{"formula": "Ba4SbBr5", "sg": "C2/m", "case": "(110) surface, 4.7 Å film", "xc": "r²SCAN", "CBM depth below vacuum [eV]": 2.64}